Simulation summary

InGaMoO6 [P42nm]
functional: r²SCAN
shear modulus: 82.7 GPa
Young's modulus: 218 GPa
Poisson ratio: 0.32
density: 6.16 g/cm³
hydrostatic bulk modulus: 200 GPa
universal anisotropy index: 1.4

Al3GaSc4 [R-3m, no. 166]
functional: r²SCAN
mean Bader charge (Sc): 1.30 e
mean Bader charge (Ga): -1.50 e
mean Bader charge (Al): -1.23 e

In2NiO6Pb [R3, no. 146]
functional: r2SCAN+U
field gradient Vzz (Pb): 9.20 ×10²¹ V/m²
field gradient's asymmetry (Pb): 0.00
field gradient Vzz (Ni): 0.00 ×10²¹ V/m²

Ir2Sc7Se2 [Imm2, no. 44]
functional: r²SCAN
states at Fermi level with spin-orbit coupling: 0.51 per eV per atom

Fe4La3O12Y [Pm, no. 6]
functional: r2SCAN+U shifted to the HSE06 gap
refractive index at 589 nm (along b): 2.29
refractive index at 589 nm (at 26° from c): 2.31
refractive index at 589 nm (at 27° from a): 2.32

Mg4O5V [I4/m, no. 87]
functional: r2SCAN+U
electron mass (in the ab plane): 0.37 m_e
electron mass (along c): 0.41 m_e

AgHfS4Sc [Imma, no. 74]
functional: r²SCAN
electrons per atom (filled shells, Ag 4d): 9.8
band centre from the valence band top (filled shells, Ag 4d): -3.13 eV
electrons per atom (filled shells, Sc 3d): 1.6
electrons per atom (filled shells, Hf 5d): 2.5
electrons per atom (filled shells, S 3p): 4.8
band centre from the valence band top (filled shells, S 3p): -2.92 eV

Ga8Mo2W [C2/m, no. 12]
functional: r²SCAN
electrons per atom (filled shells, W 5d): 5.3
band centre from the Fermi level (filled shells, W 5d): -2.61 eV
electrons per atom (filled shells, Mo 4d): 5.6
band centre from the Fermi level (filled shells, Mo 4d): -2.10 eV
electrons per atom (filled shells, Ga 4s): 1.0
band centre from the Fermi level (filled shells, Ga 4s): -6.86 eV